First-principles data

With optB86b-vdW, we obtain for an atomically thin sheet of AgSeO3 (P21/m) (1 monolayer) a WF of 5.99 eV.

With DFT-PBEsol, we obtain for the (10-10) face of MoNiAs (P-62m) (film thickness 15.5 Å) a WF of 4.31 eV.

With DFT-r2SCAN, we obtain for a (001) thin film of Ti2TaNb8 (≈12-Å-thick layer with the outermost Nb substituted by V, indices in the ordered crystal's lattice basis) (remark: doubtful) a WF of 3.86 eV.

Calculations on the (010) face of TiPd (P21/m) (film thickness 11.3 Å) with MS-PBEl yield a WF of 4.06 eV.

Calculations on the Sb_{Te} defect (site 3 of 4) in a sheet of ordered HfSe1.2Te0.8 (sublattice concentration 1/8) with DFT-HSE06 (remark: doubtful) yield a WF of 5.51 eV.

Calculations on the (100) face of AgIn (P21/m) (film thickness 13.0 Å) with DFT-HSE06 yield a WF of 3.96 eV.

With DFT-PBEsol, we obtain for a (11-20) thin film of LaYCu2Si2 (≈8-Å-thick layer with the outermost Cu substituted by Ag, indices in the ordered crystal's lattice basis) a WF of 3.67 eV.

Calculations on the (11-20) surface of HfPdNiAl (P-6m2) (10.4 Å film) with DFT-HSE06 yield a WF of 4.34 eV.

With HSE12, we obtain for the (10-11) face of Sb3Te2 (R-3m) (film thickness 10.9 Å) a WF of 4.97 eV.

Calculations on the (110) face of CoNi2B (Cmcm) (film thickness 5.2 Å) with DFT-HSE06 (remark: doubtful: the cells may be in different spin or electronic states, so their differences needn't come from the stated change) yield a WF of 4.55 eV.

Calculations on the (110) face of Co5Si (P4/mmm) (film thickness 9.1 Å) with DFT-HSE06 (remark: doubtful: the cells may be in different spin or electronic states, so their differences needn't come from the stated change) yield a WF of 4.35 eV.

Calculations on the (311) face of CaTl3 (Pm-3m) (film thickness 7.2 Å) with DFT-PBEsol yield a WF of 3.37 eV.

Calculations on the (100) face of Zr2Ni2Sb (P4/mbm) (film thickness 10.2 Å) with DFT-HSE06 yield a WF of 3.44 eV.

With HSEsol, we obtain for the (110) face of MgIr4 (I4/m) (film thickness 4.3 Å) a WF of 4.90 eV.

With AM05, we obtain for the (11-20) face of BaLa3 (R-3m) (film thickness 11.2 Å) a WF of 1.43 eV.

Calculations on a (010) thin film of CaAgGe2 (≈8-Å-thick layer with the outermost Ag substituted by Au, indices in the ordered crystal's lattice basis) with HISS yield a WF of 4.19 eV.

With r2SCAN+rVV10, we obtain for the (110) surface of Cr3Si4 (I4/mmm) (6.4 Å film) a WF of 4.58 eV.

Calculations on the (100) face of Ag4Al5 (P-1) (film thickness 16.1 Å) with DFT-HSE06 yield a WF of 4.10 eV.

With HSE03, we obtain for the (11-20) face of Pt3Ni (R-3m) (film thickness 5.4 Å) a WF of 5.15 eV.

With r2SCAN+rVV10+SOC, we obtain for the (110) face of Nb3SiN (Cmcm) (film thickness 6.3 Å) a WF of 3.93 eV.

Calculations on the (11-20) surface of RuB (P-6m2) (7.1 Å film) with DFT-HSE06 yield a WF of 4.26 eV.

Calculations on the (100) face of SrScAs (P4/nmm) (film thickness 19.1 Å) with DFT-PBEsol yield a WF of 3.19 eV.

Calculations on the (11-20) face of MgV4AlC2 (P-6m2) (film thickness 7.3 Å) with DFT (LDA) yield a WF of 3.87 eV.

With DFT-HSE06, we obtain for the (100) face of CoCu4Al5 (C2/m) (film thickness 5.0 Å) a WF of 3.85 eV.